Computed values

- Sb2Se3 in R-3m: HSE06+D3 magnetization M 0.00 Bohr magnetons per atom
- NiWO4 in P2/c: r²SCAN+U magnetization M 0.00 Bohr magnetons per atom
- Na3LaO3 in Pm-3m: r²SCANh magnetization M 0.00 Bohr magnetons per atom
- Mg5VRh6 in Cmmm: DFT-r2SCAN magnetization M 0.00 Bohr magnetons per atom
- MgHf3Co8 in P3m1: DFT-r2SCAN magnetization M 0.84 Bohr magnetons per atom
- Cd5SeS4 in R3m: DFT-HSE06 magnetization M 0.00 Bohr magnetons per atom
- Ti3ZnO in Pm-3m: DFT-r2SCAN magnetization M 0.00 Bohr magnetons per atom
- PdVO4 in I41md: DFT-r2SCAN magnetization M 0.00 Bohr magnetons per atom
- RbPO3 in Pnma: DFT-HSE06 magnetization M 0.00 Bohr magnetons per atom
- TiGeO4 in I41md: DFT-HSE06 magnetization M 0.00 Bohr magnetons per atom
- Zn4TeS3 in R3m: DFT-HSE06 magnetization M 0.00 Bohr magnetons per atom
- TiTa4W3 in Pmmm: DFT-r2SCAN magnetization M 0.00 Bohr magnetons per atom